DFT results

## CaIr₂Ti₂ [No. 139], pressure: 2.5 GPa
SevenNet-l3i5 (machine-learned potential) results
lowest optical-branch frequency at the BZ center (negative for an imaginary mode): 76.02 cm-1

## LuN₃W [No. 161]
MVS results
electron band mass: 0.57 m_0

## C₃MoNbZr₂ [No. 160], in the Ta₂NbMoC₃ lattice
r2SCAN meta-GGA results
ab-plane electron-phonon resistivity at room temperature: 29.39 uOhm cm
phonon contribution to the c-axis resistivity at room temperature: 157.4 uOhm cm
electron-phonon mass enhancement parameter λ: 0.530
electron mean free path λ (300 K): 4.823 nm

## CsF₆Fe [No. 166], in the FrFeF₆ lattice
HSE06 hybrid DFT results
maximum local spin moment: 2.628 μ_B